Relaxed structures from a DFT study of Ti on Ga's site at the As core of the 90° Shockley partial in GaAs (F-43m)

They can include metastable forms and reference structures, such as a clean host or a free molecule. Learned potentials proposed many of the starting structures, and made any amorphous part.

The defect in the dipole's cell (As288Ga287Ti, net moment 1 μB), relaxed in r2SCAN:
576
Lattice="19.6274 -19.6999 0.0151 21.968 19.6999 -0.0305 0 0 16.0337" pbc="T T T"
Ga 22.723 -16.003 0.01
As 15.68 -13.531 0.008
As 22.626 -13.545 0.01
Ga 18.003 -12.709 0.008
As 10.978 -10.25 0.02
As 17.973 -10.248 0.007
As 24.892 -10.234 0.011
Ga 20.297 -9.433 0.033
As 20.327 -6.971 0.013
As 27.206 -6.989 0.002
Ga 29.508 -6.202 0.02
Ga 8.596 -6.114 0.016
Ga 22.644 -6.15 0.005
As 8.504 -3.658 0.016
As 22.767 -3.689 0.004
As 29.564 -3.743 0.013
Ga 3.81 -2.866 0.013
Ga 18.189 -2.856 0.009
Ga 25.086 -2.861 -0.006
As 18.534 -0.414 0.005
Ga 1.104 0.414 0.02
As 35.444 2.827 0.003
As 21.142 2.875 -0.003
As 14.36 2.999 -0.01
Ga 23.472 3.711 -0.005
Ga 37.757 3.712 -0.014
Ga 16.641 3.751 0
As 30.601 6.108 0.03
As 16.71 6.185 0.005
As 23.582 6.165 -0.002
Ga 19.003 6.991 -0.002
Ga 25.911 6.979 0.002
Ga 32.938 6.961 -0.001
As 12.133 9.408 -0.013
As 19.023 9.437 0.002
As 25.946 9.439 -0.002
Ga 14.429 10.202 0.026
Ga 21.319 10.265 -0.007
Ga 28.272 10.263 0.009
As 21.28 12.719 -0.01
As 28.247 12.727 -0.007
Ga 16.687 13.462 -0.009
Ga 23.582 13.544 -0.013
As 23.472 15.998 -0.023
Ga 18.848 16.798 -0.021
As 3.446 -0.416 0.076
Ga 7.908 0.397 0.057
Ga 30.585 3.622 0.085
As 14.403 12.642 0.069
Ga 31.873 -3.017 0.216
Ga 13.889 0.617 0.269
As 32.429 -0.627 0.725
Ga 11.644 0.607 1.302
As 34.723 -0.616 1.742
Ga 12.18 -6.048 1.942
As 12.242 -3.566 1.851
As 28.791 -0.474 1.949
Ga 24.328 0.429 1.933
As 10.97 2.929 1.894
Ga 8.704 7.008 1.945
As 16.981 -16.816 2.01
Ga 19.287 -15.985 2.014
As 19.17 -13.533 2.01
As 26.046 -13.507 1.988
Ga 14.472 -12.742 2.014
Ga 21.476 -12.715 2.009
As 14.465 -10.26 2.007
As 21.444 -10.26 2.023
As 28.312 -10.26 1.993
Ga 30.62 -9.511 2.003
Ga 9.815 -9.385 2.028
Ga 16.801 -9.432 2.01
Ga 23.745 -9.431 2.012
As 30.607 -7.083 2.009
As 16.842 -6.963 2.018
As 23.771 -6.979 2.008
As 9.829 -6.895 2.015
Ga 26.076 -6.174 2.003
Ga 19.178 -6.148 2.015
As 5.025 -3.669 2.025
As 19.307 -3.687 2.02
As 26.168 -3.717 1.999
Ga 35.105 -3.036 2.008
Ga 21.644 -2.855 2.004
Ga 28.471 -2.932 2.014
Ga 14.686 -2.808 1.979
As 21.974 -0.407 1.986
Ga 17.5 0.417 2.035
Ga 39.271 0.431 1.97
As 4.239 2.868 1.998
As 17.716 2.873 2.006
As 24.637 2.875 1.988
Ga 34.155 3.576 2.007
Ga 20.019 3.701 2.005
Ga 27.008 3.673 1.998
Ga 6.493 3.751 1.959
Ga 13.212 3.818 1.968
As 27.088 6.142 2
As 34.101 6.077 1.993
As 13.27 6.236 2.001
As 20.127 6.156 2.003
Ga 29.435 6.947 2.04
Ga 15.573 6.983 2.01
Ga 22.434 6.989 2.003
As 15.581 9.418 2.025
As 22.471 9.446 2.001
As 29.461 9.434 2.013
Ga 17.87 10.239 2.008
Ga 24.785 10.273 2
As 17.831 12.687 2.007
As 24.761 12.733 1.995
Ga 20.115 13.523 1.996
Ga 27.079 13.57 2
As 20.003 15.976 1.983
Ga 22.283 16.815 1.98
As 21.956 19.272 1.984
Ga 32.891 -6.304 2.116
Ga 7.346 -2.792 2.063
As 15.212 -0.398 2.06
Ga 4.648 0.42 2.064
As 31.708 2.774 2.138
As 32.855 -3.873 2.24
As 7.031 -0.339 2.202
Ga 31.034 0.398 2.454
As 11.756 -0.361 3.632
Ga 11.193 -2.75 3.912
As 38.074 -0.43 3.912
Ga 27.646 0.407 3.903
Ga 35.691 0.416 3.879
Ga 9.859 3.798 3.923
As 9.847 6.23 3.942
As 20.439 -16.826 4.016
Ga 22.732 -15.999 4.019
As 15.676 -13.541 4.012
As 22.62 -13.548 4.011
Ga 18 -12.717 4.012
Ga 24.91 -12.724 4.007
As 10.979 -10.259 4.024
As 17.969 -10.258 4.009
As 24.868 -10.277 4.011
Ga 27.163 -9.48 3.999
Ga 13.303 -9.384 4.002
Ga 20.287 -9.437 4.011
As 20.327 -6.98 4.013
As 27.159 -7.046 4.007
As 13.325 -6.896 3.982
Ga 29.468 -6.336 4.012
Ga 22.641 -6.153 4.009
Ga 15.682 -6.107 4.02
Ga 8.674 -5.999 4.026
As 29.461 -3.92 4.001
As 36.236 -3.769 4.031
As 22.761 -3.697 4.005
As 15.78 -3.641 4.03
As 8.701 -3.492 4.03
Ga 3.784 -2.879 4.017
Ga 25.075 -2.875 3.999
Ga 18.162 -2.845 4.02
As 3.442 -0.425 4.015
As 25.348 -0.421 3.974
Ga 1.125 0.419 3.993
Ga 14.055 0.395 4.047
Ga 20.873 0.423 4.024
As 28.149 2.83 4.025
As 14.285 2.869 3.956
As 21.155 2.874 4.004
As 35.415 2.859 3.995
As 7.574 2.996 3.988
Ga 16.579 3.685 4.003
Ga 23.486 3.705 3.996
Ga 37.754 3.701 3.976
As 16.68 6.139 4.013
As 23.595 6.166 4
Ga 32.939 6.948 4.006
Ga 12.137 7.014 4.003
Ga 18.979 6.961 4.006
Ga 25.925 6.99 4.001
As 12.131 9.441 4.011
As 19.01 9.413 4.007
As 25.968 9.459 4
Ga 14.44 10.192 4.039
Ga 21.307 10.251 4.005
Ga 28.298 10.304 4.008
As 21.271 12.706 4
As 28.307 12.787 3.998
Ga 16.688 13.48 4.019
Ga 23.572 13.532 3.996
As 23.454 15.985 3.986
Ga 18.85 16.818 3.98
As 18.525 -0.403 4.077
Ga 30.569 3.614 4.132
As 30.595 6.1 4.072
As 14.423 12.621 4.079
Ga 31.669 -3.044 4.243
Ga 8.07 0.607 4.288
As 31.154 -0.64 4.771
Ga 10.309 0.597 5.326
As 28.852 -0.622 5.762
As 34.775 -0.481 5.926
Ga 39.249 0.419 5.927
As 10.941 2.921 5.905
As 16.958 -16.825 6.014
Ga 19.272 -15.999 6.018
As 19.159 -13.543 6.018
As 26.044 -13.506 6.025
Ga 14.507 -12.7 6.016
Ga 21.468 -12.728 6.014
As 21.432 -10.272 6.002
As 28.311 -10.263 6.002
As 14.481 -10.233 6.001
Ga 30.611 -9.486 6.031
Ga 9.813 -9.39 6.026
Ga 16.814 -9.423 6.011
Ga 23.732 -9.443 6.01
As 30.604 -7.056 6.039
As 16.855 -6.963 6.01
As 23.755 -6.994 6.015
As 9.828 -6.9 6.027
Ga 26.06 -6.204 6.012
Ga 19.189 -6.15 6.017
Ga 12.176 -6.05 6.006
As 26.128 -3.757 6.012
As 4.999 -3.7 6.014
As 19.318 -3.694 6.01
As 12.229 -3.563 6.005
Ga 28.426 -3.027 5.986
Ga 21.653 -2.862 6.011
Ga 35.078 -2.945 6.018
Ga 7.307 -2.812 6.013
As 21.989 -0.415 6.019
Ga 24.307 0.44 5.998
As 4.236 2.869 6.008
As 17.695 2.867 6.012
As 24.62 2.885 6.009
Ga 13.231 3.71 5.97
Ga 20.012 3.689 6.005
Ga 26.975 3.701 6.001
Ga 34.234 3.692 6.037
Ga 6.499 3.753 6.018
As 20.122 6.148 6.009
As 13.256 6.16 5.991
As 27.076 6.162 6.013
As 34.153 6.154 6.009
Ga 8.709 6.998 5.963
Ga 15.553 6.957 6.018
Ga 22.433 6.977 6.004
Ga 29.419 6.975 6.047
As 15.574 9.399 6.04
As 22.468 9.435 6.006
As 29.453 9.452 6.02
Ga 17.868 10.219 6.012
Ga 24.782 10.258 6.004
As 17.839 12.665 6.01
As 24.751 12.717 5.998
Ga 20.116 13.528 6.002
Ga 27.066 13.547 5.996
As 20.004 15.986 5.988
Ga 22.287 16.824 5.988
As 21.973 19.283 5.963
Ga 32.899 -6.293 6.093
Ga 14.642 -2.78 6.056
As 6.75 -0.404 6.093
Ga 4.47 0.408 6.052
Ga 17.325 0.422 6.072
As 32.867 -3.859 6.173
As 14.932 -0.33 6.197
As 31.907 2.825 6.152
Ga 32.55 0.443 6.46
As 10.199 -0.388 7.636
Ga 10.816 -2.774 7.912
As 25.508 -0.42 7.939
Ga 27.9 0.419 7.898
Ga 35.929 0.391 7.881
Ga 9.873 3.768 7.925
As 20.429 -16.831 8.024
Ga 22.724 -16.01 8.02
As 22.627 -13.557 8.01
As 15.678 -13.532 8.023
Ga 18.001 -12.711 8.025
Ga 24.904 -12.682 8.017
As 10.973 -10.25 8.033
As 17.966 -10.251 8.017
As 24.882 -10.237 8.014
Ga 13.303 -9.413 8.004
Ga 20.292 -9.44 7.996
Ga 27.186 -9.439 8.005
As 20.326 -6.977 8.024
As 27.203 -6.991 8.017
As 13.356 -6.941 7.989
Ga 22.643 -6.152 8.022
Ga 29.506 -6.203 8.036
Ga 8.596 -6.114 8.033
Ga 15.707 -6.14 8.019
As 36.227 -3.797 8.004
As 8.504 -3.659 8.033
As 15.833 -3.683 8.012
As 22.766 -3.691 8.019
As 29.563 -3.744 8.029
Ga 3.81 -2.866 8.03
Ga 18.191 -2.863 8.016
Ga 25.085 -2.862 8.011
As 18.535 -0.42 8.018
As 38.224 -0.439 7.963
Ga 1.104 0.411 8.036
Ga 20.856 0.425 8.001
As 35.443 2.826 8.019
As 7.629 2.877 7.998
As 21.142 2.874 8.013
As 28.185 2.859 7.983
As 14.36 2.999 8.007
Ga 23.472 3.71 8.01
Ga 37.756 3.71 8.003
Ga 16.641 3.75 8.017
As 30.599 6.107 8.046
As 9.84 6.202 7.962
As 16.71 6.185 8.023
As 23.582 6.165 8.014
Ga 12.138 6.976 7.993
Ga 19.003 6.991 8.015
Ga 25.911 6.979 8.018
Ga 32.936 6.961 8.013
As 12.133 9.408 8.005
As 19.023 9.437 8.02
As 25.946 9.439 8.015
Ga 14.428 10.202 8.043
Ga 21.319 10.265 8.011
Ga 28.271 10.263 8.026
As 21.28 12.719 8.007
As 28.247 12.727 8.01
Ga 16.687 13.461 8.007
Ga 23.583 13.544 8.004
As 23.472 15.998 7.994
Ga 18.848 16.797 7.995
As 3.446 -0.417 8.093
Ga 7.908 0.396 8.074
Ga 30.585 3.622 8.101
As 14.403 12.642 8.085
Ga 31.872 -3.017 8.232
Ga 13.889 0.617 8.286
As 32.429 -0.628 8.74
Ga 11.645 0.607 9.319
As 34.722 -0.62 9.756
As 12.243 -3.567 9.868
Ga 24.329 0.43 9.949
As 10.97 2.929 9.911
As 16.979 -16.821 10.026
Ga 19.285 -15.991 10.029
As 19.167 -13.542 10.025
As 26.044 -13.508 10.005
Ga 14.467 -12.748 10.027
Ga 21.48 -12.735 10.007
As 14.447 -10.265 10.013
As 21.444 -10.283 9.979
As 28.305 -10.26 10.007
Ga 30.615 -9.511 10.019
Ga 9.816 -9.386 10.045
Ga 16.777 -9.442 10.017
Ga 23.746 -9.432 10.02
As 30.605 -7.083 10.025
As 16.844 -6.969 10.037
As 23.769 -6.977 10.026
As 9.83 -6.895 10.032
Ga 26.075 -6.175 10.018
Ga 19.18 -6.143 10.028
Ga 12.18 -6.048 9.959
As 5.024 -3.669 10.042
As 19.307 -3.684 10.032
As 26.169 -3.716 10.016
Ga 35.105 -3.038 10.024
Ga 21.647 -2.853 10.019
Ga 28.472 -2.932 10.03
Ga 14.687 -2.808 9.996
As 28.792 -0.474 9.966
As 21.974 -0.405 10.001
Ga 17.502 0.412 10.049
Ga 39.269 0.427 9.986
As 4.237 2.869 10.015
As 17.717 2.87 10.021
As 24.637 2.876 10.004
Ga 34.152 3.574 10.023
Ga 20.019 3.7 10.021
Ga 27.009 3.674 10.014
Ga 6.491 3.751 9.976
Ga 13.212 3.818 9.985
As 27.088 6.142 10.017
As 34.097 6.074 10.009
As 13.27 6.236 10.018
As 20.128 6.155 10.02
Ga 8.702 7.008 9.961
Ga 15.573 6.983 10.027
Ga 22.435 6.988 10.019
As 15.581 9.418 10.043
As 22.471 9.446 10.018
As 29.462 9.434 10.03
Ga 17.87 10.239 10.025
Ga 24.786 10.273 10.017
As 17.831 12.687 10.024
As 24.761 12.733 10.012
Ga 20.115 13.523 10.013
Ga 27.079 13.571 10.017
As 20.003 15.976 10
Ga 22.283 16.815 9.997
As 21.955 19.271 10.001
Ga 32.89 -6.305 10.132
Ga 7.346 -2.792 10.08
As 15.213 -0.399 10.077
Ga 4.647 0.421 10.081
Ga 29.435 6.947 10.057
As 7.03 -0.339 10.219
As 31.706 2.773 10.153
As 32.854 -3.874 10.256
Ga 31.035 0.398 10.47
As 11.756 -0.362 11.649
Ga 11.193 -2.75 11.929
As 38.072 -0.432 11.93
Ga 27.651 0.412 11.92
Ga 35.687 0.409 11.895
Ga 9.858 3.799 11.94
As 20.439 -16.825 12.033
Ga 22.731 -15.995 12.037
As 15.659 -13.564 12.028
As 22.616 -13.544 12.027
Ga 17.975 -12.744 12.025
Ga 24.908 -12.723 12.024
As 10.981 -10.259 12.042
As 17.923 -10.293 12.014
As 24.861 -10.276 12.027
Ga 27.157 -9.48 12.015
Ga 13.304 -9.385 12.018
Ti 20.284 -9.431 12.027
As 27.159 -7.045 12.023
As 13.326 -6.897 11.998
As 20.356 -6.924 12.041
Ga 29.467 -6.336 12.029
Ga 15.685 -6.109 12.037
Ga 22.662 -6.113 12.029
Ga 8.674 -5.999 12.043
As 29.461 -3.92 12.018
As 36.235 -3.77 12.048
As 22.778 -3.668 12.023
As 15.781 -3.643 12.047
As 8.701 -3.492 12.047
Ga 3.784 -2.878 12.035
Ga 25.089 -2.86 12.017
Ga 18.163 -2.847 12.037
As 3.442 -0.424 12.033
As 25.354 -0.41 11.991
Ga 1.125 0.42 12.01
Ga 20.874 0.423 12.04
As 28.151 2.834 12.041
As 35.407 2.849 12.012
As 14.286 2.869 11.973
As 21.155 2.874 12.02
As 7.573 2.997 12.005
Ga 16.58 3.683 12.019
Ga 23.486 3.705 12.013
Ga 37.744 3.684 11.993
As 16.681 6.138 12.029
As 9.845 6.231 11.958
As 23.596 6.167 12.017
Ga 32.94 6.948 12.024
Ga 12.136 7.014 12.02
Ga 18.979 6.961 12.023
Ga 25.925 6.99 12.018
As 12.128 9.442 12.027
As 19.01 9.413 12.024
As 25.969 9.46 12.017
Ga 21.307 10.25 12.022
Ga 28.3 10.304 12.026
As 21.271 12.706 12.016
As 28.307 12.787 12.015
Ga 16.687 13.48 12.036
Ga 23.572 13.532 12.013
As 23.455 15.986 12.003
Ga 18.849 16.817 11.997
As 18.526 -0.404 12.093
Ga 14.055 0.395 12.064
Ga 30.57 3.615 12.149
As 30.596 6.101 12.089
Ga 14.438 10.192 12.055
As 14.421 12.621 12.096
Ga 31.67 -3.045 12.26
Ga 8.07 0.607 12.305
As 31.156 -0.639 12.787
Ga 10.309 0.598 13.343
As 28.854 -0.62 13.779
As 34.775 -0.483 13.946
Ga 39.249 0.418 13.944
As 10.94 2.921 13.921
As 16.958 -16.827 14.031
Ga 19.272 -15.998 14.036
As 19.158 -13.543 14.035
As 26.043 -13.505 14.041
Ga 14.508 -12.704 14.034
Ga 21.472 -12.733 14.042
As 28.308 -10.261 14.019
As 14.478 -10.235 14.023
Ga 30.609 -9.486 14.047
Ga 9.817 -9.39 14.045
Ga 16.809 -9.425 14.033
Ga 23.748 -9.441 14.043
As 16.862 -6.964 14.024
As 23.763 -6.988 14.033
As 9.829 -6.9 14.044
Ga 26.065 -6.201 14.031
Ga 12.177 -6.051 14.023
Ga 19.191 -6.127 14.042
As 26.132 -3.754 14.029
As 4.999 -3.699 14.03
As 19.317 -3.677 14.037
As 12.23 -3.564 14.021
Ga 28.429 -3.025 14.004
Ga 21.657 -2.855 14.032
Ga 35.078 -2.947 14.036
Ga 7.306 -2.811 14.029
As 21.99 -0.41 14.037
Ga 24.308 0.443 14.017
As 4.233 2.875 14.028
As 17.696 2.866 14.028
As 24.621 2.887 14.026
Ga 13.231 3.711 13.986
Ga 20.013 3.688 14.022
Ga 26.976 3.702 14.019
Ga 6.498 3.754 14.035
As 20.122 6.147 14.026
As 13.256 6.16 14.007
As 27.077 6.163 14.03
As 34.153 6.154 14.027
Ga 8.708 7 13.98
Ga 15.553 6.957 14.034
Ga 22.433 6.977 14.021
As 22.468 9.435 14.023
As 29.456 9.452 14.038
Ga 17.867 10.219 14.028
Ga 24.783 10.258 14.021
As 17.838 12.665 14.027
As 24.751 12.717 14.015
Ga 20.115 13.528 14.018
Ga 27.067 13.547 14.013
As 20.004 15.986 14.005
Ga 22.287 16.825 14.005
As 21.973 19.284 13.98
As 21.449 -10.271 14.079
As 30.603 -7.056 14.056
Ga 32.898 -6.293 14.11
Ga 14.643 -2.78 14.073
As 6.749 -0.402 14.11
Ga 4.469 0.412 14.07
Ga 17.326 0.421 14.089
Ga 34.233 3.691 14.055
Ga 29.42 6.976 14.065
As 15.574 9.399 14.055
As 32.866 -3.859 14.19
As 14.933 -0.331 14.214
As 31.907 2.825 14.169
Ga 32.55 0.443 14.477
As 10.199 -0.388 15.653
Ga 10.815 -2.774 15.928
Ga 27.9 0.42 15.915
Ga 35.93 0.391 15.899
Ga 9.873 3.768 15.941
As 20.43 -16.828 16.042
Ga 24.907 -12.679 16.033
Ga 13.311 -9.413 16.032
Ga 27.193 -9.437 16.027
As 13.357 -6.941 16.006
Ga 15.707 -6.139 16.031
As 36.227 -3.796 16.022
As 15.833 -3.682 16.029
As 25.509 -0.419 15.957
As 38.224 -0.437 15.982
Ga 20.855 0.427 16.021
As 7.629 2.878 16.015
As 28.185 2.859 16
As 9.84 6.203 15.978
Ga 12.138 6.977 16.009
